| Crystal | Space group | System | Method | Remark | Result |
|---|---|---|---|---|---|
| hexagonal Ni$_{3}$Si | P6$_{3}$/mmc | - | MACE-MPA-0 (machine-learned potential) | - | volume 10.8 Å³ per atom |
| KNaSe | P4/nmm | - | r2SCAN+D4 | doubtful | hole mass (harmonic mean over directions) 1.404 m_e |
| trigonal ordered Ga$_{0.5}$Al$_{0.5}$N | P3m1 | - | PBEsol | - | volume 10.9 Å³ per atom |
| trigonal Co$_{2}$SnGe$_{2}$ | P$\bar{3}$m1 | - | PBEsol | - | elastic constant C33 325.1 GPa; elastic constant C44 51.39 GPa; Drude plasma energy (mean over directions) 2.860 eV; Drude plasma energy (in the basal plane) 2.820 eV; Drude plasma energy (along c) 2.936 eV; resistivity times mean free path, ρλ (mean over directions) 18.92 10⁻¹⁶ Ω m² |
| rhombohedral InSbO$_{3}$ | R3m | under an applied pressure of 1.5 GPa | PBEsol | without LO-TO splitting | top optical phonon 675 cm⁻¹ |
| cubic FeNbF$_{6}$ | Fm$\bar{3}$m | - | r2SCAN | - | spin polarisation near the Fermi level -100 % |
| rhombohedral ordered Ba$_{0.5}$Ca$_{0.5}$Se | R$\bar{3}$m | - | PBEsol | - | mean electronic relative permittivity 5.791; long-wavelength refractive index (mean over directions) 2.406; birefringence (extraordinary less ordinary index) 0.024 |
| trigonal RbGaGeBr$_{6}$ | P312 | - | r2SCAN | without LO-TO splitting | top optical phonon 206 cm⁻¹ |